Within PBEsol on r2SCAN geometries, interstitial Ge in amorphous Al₂O₃ (midgap Fermi level) (remark: not checked against measurements; a learned potential made the glass; this method may prefer other sites) is found to have a charge state with the lowest formation energy of 2 e.
The band of the Si-N stretch of N bonded to two C and Si (one mode per cell) at the reacting site after the step O-H* + SiMe2(NMe2)2 → O-SiMe2(NMe2)* + HNMe2 on hydroxylated α-Al₂O₃(0001) slab bearing 15.3 bridging OH per square nanometer of surface (cell area 1.4 nm²) was studied in r2SCAN+rVV10 (remark: such values missed their lab check in r2SCAN+rVV10; the product may have lower forms), where its harmonic wavenumber equals 618 1/cm.
Within rev-vdW-DF2//r2SCAN+rVV10, MeOH adsorbed on a free monolayer of WS2 (molecular adsorbate, areal density 0.72 nm⁻²) (remark: not checked against measurements) is found to have an E_slab+ads − E_slab − E_ads,free of -0.22 eV.
Within r2SCAN ΔSCF on r2SCAN+rVV10 geometries, a Cl atom (bonded to Mo, and to Mg of the surface) of intact adsorbed MoO2Cl2 on bare MgO(100) (coverage 0.71 per nm²) (remark: not checked against measurements; a bond of the surface opens) is found to have a Cl 2p3/2 core-level shift with respect to Mo-bound Cl in gaseous MoO₂Cl₂ of -3.32 eV, an initial-state component of the Cl 2p3/2 binding energy shift with respect to Cl bound to Mo in gaseous MoO₂Cl₂ of -2.29 eV and a screening term in ΔEB(Cl 2p3/2) relative to Mo-bound Cl in MoO₂Cl₂(g) of -1.03 eV.
Within ωB97M(2)//PBE0-D3(BJ), the gas-phase reaction RuBr3 + SiH4 → RuHBr2 + SiH3Br (remark: not checked against measurements) is found to have a ΔH_298K for the reaction of -30.6 kJ/mol.
A H interstitial in hafnium silicate (HfSiO₄) [I4₁/amd] (charge +1, C1 symmetry, local vibrational mode: the highest of 4, mainly a stretch of O-H) was studied in PBEsol at r2SCAN's lattice (remark: rough, as the stretch pulls hard on its neighbours), where its harmonic wavenumber equals 2806 1/cm.
Within r²SCAN, an O atom (bonded to 4 Zn; 3.21 Å from the defect) at an O vacancy holding one H (charge +1; as H on metal; the missing O was bonded to 1 In, 1 Ga and 2 Zn; nearest metals Ga at 1.9 Å, Zn at 2.0 Å, In at 2.5 Å, Zn at 2.6 Å and Zn at 3.3 Å) in amorphous In-Ga-Zn oxide (In:Ga:Zn = 1:1:4) (remark: such values missed their lab check; a learned potential made the glass) is found to have a ¹⁷O quadrupole coupling constant (C_Q) of -2.43 MHz and an EFG tensor asymmetry of 0.62.
Within scalar-relativistic r2SCAN, an isolated neutral Rb–Ru atom pair (lowest electronic state located, positive if the negative end points away from Ru) is found to have a dipole moment function μ(R) at R = 0.7 Å of 0.16 D, a dipole moment function μ(R) at R = 0.8 Å of -0.79 D, a dipole moment function μ(R) at R = 0.9 Å of -0.58 D, a dipole moment function μ(R) at R = 1 Å of 0.21 D, a dipole moment function μ(R) at R = 1.1 Å of 0.27 D and a dipole moment function μ(R) at R = 1.2 Å of 0.55 D.
the gas-phase reaction Co(triaz)2 → Co(triaz) + triaz (triaz: 1,3-diisopropyltriazenido) was studied in PBE0-D3(BJ) (remark: not checked against measurements; a ground state's spin is unsure), where its bond dissociation enthalpy at 298 K equals 367.2 kJ/mol and its reaction entropy at a temperature of 298 K and a pressure of 1 bar equals 183 J/(mol K).
a substrate-free ZrO₂ film with a thickness of 8 cation layers, cut parallel to the (011) plane of the polar Pca21 crystal (polar axis along c, 3 O replaced by NH on each surface per 38 Å² cell) was studied in HSE06 on r2SCAN+rVV10 geometries (remark: not checked against measurements; it may have no barrier to the lower form; sensitive to the arrangement of H; only metastable; the k-mesh can miss a band edge), where its electron affinity from the bulk CBM at the positive polar surface equals 0.13 eV and its χ (bulk CBM, P⁻ surface) equals 1.25 eV.
An O atom (bonded to 2 In and 1 Ga at 1.83 to 2.14 Å) in amorphous In-Ga-Zn oxide (In:Ga:Zn = 4:1:1) (defect-free, quenched sample 2) was studied in HSE06 on r2SCAN geometries (remark: such values missed their lab check; a learned potential made the glass), where its ¹⁷O quadrupole coupling constant (C_Q) equals 4.90 MHz.
An In atom (neighbours O at 2.04, 2.10, 2.11 and 2.19 Å; H at 1.85 Å; nearest metal Zn at 2.91 Å; 1.85 Å from the defect) at interstitial H (charge 0; as H on metal; nearest metals Zn at 1.7 Å, In at 1.8 Å, Zn at 2.7 Å, Ga at 3.3 Å and In at 3.4 Å) in amorphous InGaZnO_x (In/Ga/Zn molar ratio 1/1/2) was studied in r²SCAN (remark: a learned potential made the glass; the structure isn't a minimum in HSE06; this form is never the stable one in HSE06), where its s-orbital spin population in the atom's PAW sphere equals -0.005 electrons, its p-projected spin density integrated over the atomic PAW sphere equals 0.007 electrons and its atomic d spin population ρd within the PAW radius equals 0.014 electrons.
the gas-phase dissociative ionization e⁻ + Mo(NtBu)2H → Mo(NtBu)2⁺ + H + 2 e⁻ was studied in ωB97M-V//ωB97X-D3(BJ) (remark: not checked against measurements), where its reaction threshold energy from thermochemistry at 0 K equals 9.39 eV.
Within ωB97M-V//ωB97X-D3(BJ), the gas-phase dissociative ionization e⁻ + RhCp(CNMe) → Rh(CNMe) + Cp⁺ + 2 e⁻ (CNMe: methyl isocyanide) (remark: not checked against measurements; a ground state's spin is unsure) is found to have a reaction threshold energy from thermochemistry at 0 K of 11.17 eV.
The reaction I(g) → I(surface) on I adsorbed on clean Al(110), coverage 1.1 nm⁻² (0.90 nm² surface cell) was studied in rev-vdW-DF2//r2SCAN+rVV10 (remark: r2SCAN+rVV10 missed its lab check), where its mean reaction energy between zero coverage and this coverage equals -2.70 eV.
A Fe interstitial in monoclinic hafnium oxide [P2₁/c] (charge 0, spin 1, about C1 symmetry, nucleus: Fe with 3 O at 1.96 to 2.04 Å and 4 Hf at 2.55 to 2.75 Å, part of the defect and with the most spin) was studied in r2SCAN on HSE06 geometries, where its ∫(ρ↑ − ρ↓) dV over the atom's Voronoi cell equals 2.403 electrons.
Within ωB97M-V/SMD//B3LYP-D4, the Ge(SiH₃)F₂-SiH₃ + HO₂⁻ reaction in aqueous solution (Ge–Si bond oxidation, SiGe cluster model) (3 extra explicit H2O, [etchant] = 1 M, multistep oxidation pathway) (remark: this method missed its lab check; ωB97M-V's barriers for Ge and SiGe are far above those from measured etch rates) is found to have an in vacuo electronic energy contribution to the free energy of activation at 25 °C of 44.7 kJ/mol, a contribution of implicit solvation to the free energy of activation at 25 °C of 19.2 kJ/mol, a zero-point vibrational energy (ZPVE) contribution to the Gibbs energy of activation at 25 °C of -2.9 kJ/mol, a thermal enthalpy component of the free energy barrier at 25 °C of -1.5 kJ/mol and a −TΔS‡ at 25 °C of 3.3 kJ/mol.
H_i close to the Si(110)–SiO₂ boundary (7.5 Å from interface 2 into the Si, q = +1: bonded to 2 Si, q = -1: bonded to 1 Si) was studied in HSE (remark: one site in one model), where its total spin magnetic moment (q = 0) equals 1 μB, its shortest bond length of the H atom, to Si, charge state 0 equals 1.614 Å, its IAO charge of the H atom, charge state 0 equals -0.11 e and its largest atomic Hirshfeld spin population, on Si, charge state 0 equals 0.21 μB.
Within r2SCAN+rVV10, polar orthorhombic (Pca21) HfO2 with Nb on 6.25% of the cation sites and N on 3.12% of the anion sites (stress-free, one quasi-random Hf30Nb2O62N2 cell, uniform polarization reversal with the polar and spacer layers swapping roles) (remark: not checked against measurements) is found to have a polarization switching barrier of 80.4 meV per formula unit, a relative energy of the reversed state (initial state = 0, dopants not redistributed) of 0.4 meV per formula unit and a spontaneous polarisation along c, taken as half the switched charge of 54.9 μC/cm2.
the gas-phase dissociation Mo(NtBu)H2 → MoH2 + NtBu was studied in B2GP-PLYP-D3(BJ)//ωB97X-D3(BJ) (remark: not checked against measurements), where its ΔE_diss(0 K) equals 4.80 eV.
Mg_Al in an amorphous-Al₂O₃ stack between Mo(110) electrodes carrying 6.2×10¹⁴ additional O per cm² (site 2.5 Å from the electrode's outer plane (interface 1), 5 O neighbours, 8.9×10¹³ /cm²) was studied in LAK (remark: one site in one model; not checked against measurements), where its formation energy at the electrode's Fermi level (against hcp Mg and fcc Al) equals 0.40 eV.
vacancy-compensated Cd-doped Hf₀.₅Zr₀.₅O₂ (monoclinic, P21/c) with 3.12% Cd on cation sites and 1.56% vacancies on O sites (0 GPa, Zr₁₆Hf₁₅CdO₆₃ quasirandom supercell, single configuration) was studied in r2SCAN+rVV10 (remark: not checked against measurements), where its average ion-clamped dielectric constant ε∞ equals 4.71.
gaseous BaS (name: barium monosulfide) was studied in ωB97M-V without VV10//ωB97X-D3(BJ), where its permanent electric dipole moment equals 11.35 D.
the two-HF pathway for Si–O cleavage in the SiF₃-OSiH₃ model of SiO₂ in aqueous solution (with 3 extra water molecules treated explicitly, 1 mol L⁻¹ preassembled etchant, via an associative pathway) was studied in ωB97M-V/SMD//B3LYP-D4 (remark: this method missed its lab check; the change with temperature is unreliable), where its ΔG‡ at 80 °C (maximum rise in G from the reactants or any prior minimum) equals 38.2 kJ/mol and its decadic logarithm of the Eyring–Polanyi rate per bond in s⁻¹ at 80 °C with the pre-formed etchant complex at 1 mol dm⁻³ equals 7.2.